First-principles data

| Compound | Symmetry | Method | Result |
|---|---|---|---|
| AgCd | Fd-3m | DFT (r2SCAN) | density 9.73 g/cm³; energy above competing phases 34 meV/atom; cohesive energy 2.00 eV/atom; states at Fermi level 0.24 per eV per atom |
| KCuZrS3 | Cmcm | DFT-PBE | density 3.63 g/cm³; energy above competing phases -95 meV/atom; cohesive energy 4.59 eV/atom |
| SrCoN | P42/mmc | DFT (r2SCAN) | density 5.26 g/cm³; energy above competing phases -14 meV/atom; cohesive energy 4.35 eV/atom; states at Fermi level 0.06 per eV per atom |
| half-Heusler HfPtGe | - | DFT (r2SCAN) | density 12.82 g/cm³; energy above competing phases -243 meV/atom; cohesive energy 6.38 eV/atom |
| LiSrTeF | P4/nmm | DFT (r2SCAN) | density 4.53 g/cm³; cohesive energy 4.19 eV/atom |
| LiSrSb | P63/mmc | r2SCAN+rVV10 | density 4.31 g/cm³; cohesive energy 3.25 eV/atom |
| W2CoB | Cmcm | DFT (r2SCAN) | density 15.20 g/cm³; energy above competing phases 332 meV/atom; cohesive energy 6.66 eV/atom; states at Fermi level 0.59 per eV per atom |
| Sr2FeH6 | Fm-3m | DFT-PBE | density 3.82 g/cm³; energy above competing phases -150 meV/atom; cohesive energy 2.93 eV/atom |